DFT results

PdNiSi [No. 216]
functional: MACE-MPA-0 (machine-learned potential)
volume: 14.7 Å³ per atom